- Au4N3Br3 [C2]: PET-MAD-S 1.6 (machine-learned potential) (remark: without LO-TO splitting) highest zone-center phonon frequency 576 cm⁻¹
- Ga6NP5 [C222], +2.4% biaxial strain in the (001) plane: HSE06@PBE calculated smallest direct gap 1.272 eV
- SnSi4Ge5 [I-4], +1% uniaxial deformation along [100]: DFT-PBEsol volume 22.7 Å³ per atom
- MoFe [Cmme]: DFT-PBEsol lattice constant a 3.103 Å, lattice constant b 4.169 Å, lattice constant c 8.206 Å, density 9.498 g/cm³, mean distance to the nearest neighbour 2.486 Å, shortest distance from Mo to its first shell of neighbours 2.565 Å [lab value: MoFe (P42/mnm): density = 9 g/cm³]
- TaTe2, sheet: DFT-r2SCAN density of states within about 0.2 eV of the Fermi level 0.690 states/eV per atom, mean in-plane Young's modulus of the sheet 60.19 N/m
- CaCl2-type VO2 [Pnnm]: PET-OMat-S (machine-learned potential) (remark: doubtful: it relaxed to a cell whose proportions differ from the given one's by over 8%) energy relative to the I4/m structure -52.78 meV/atom
- PdAg3 [I4/mmm], ε = +3% along [001], all other strain components zero: DFT-PBE lowest optical phonon at the zone centre (negative if imaginary) 101.8 cm⁻¹
- RbNb2O5 [Cmmm], under biaxial strain of -2.25% in the (001) plane: DFT-r2SCAN volume 12.2 Å³ per atom
- AlVTe4 [P-6m2]: DFT-r2SCAN net magnetic moment 0.18 μB per atom
- AuGaNCl [R3m]: DFT-PBEsol formation energy 0.07 eV per atom
- Y2SiGeO7 [Cm], -3% uniaxial strain along [010], other dimensions held: GLLB-SC calculated band gap 8.13 eV
- Cu2IrAg [C2/m]: DFT-PBEsol density 13.05 g/cm³, mean distance to the nearest neighbour 2.610 Å, lattice constant a 8.656 Å, lattice constant b 2.644 Å, lattice constant c 4.816 Å, β of the conventional cell 99.44 °